First-principles data

[rev-vdW-DF2] monoclinic BiSbSeTe₂ (#10): enthalpy of formation = -0.24 eV atom⁻¹
[PW91] rhombohedral Al₅InN₈Y₂ (#166) (remark: doubtful: the cell and its end members may not have kept one structure): enthalpy of mixing ΔH_mix from the R3̄m end members YIn₃N₄ and YAl₃N₄ = 37.98 meV per atom
[PBEsol] tetragonal As₄GaIn₄P (#119) (remark: doubtful): G_Hill = 28.59 GPa, aggregate Young's modulus Y (VRH) = 73.99 GPa, second-order elastic constant C11 = 102.0 GPa, second-order elastic constant C12 = 30.02 GPa, second-order elastic constant C13 = 46.79 GPa, second-order elastic constant C33 = 86.99 GPa
[r2SCAN] trigonal C₆Ta₅Zr (#164), scandium dopant on a tantalum site (Sc_{Ta}) (site 3 of 3), 6.67% Sc doping: density of states N(E) averaged over approximately EF ± 0.4 eV = 0.274 states/eV per atom